Simulation summary

Task: estimate the r2SCAN result for an ordered alloy formed by replacing 1 out of every 16 W atoms with Be in wolfram (Im-3m, no. 229) (charge-neutral W15Be cell with Pm-3m symmetry) (remark: good to about 1 Å³).
Answer: solute-induced change in volume ΔV per atom of beryllium, referenced to the pure matrix -4.9 Å^3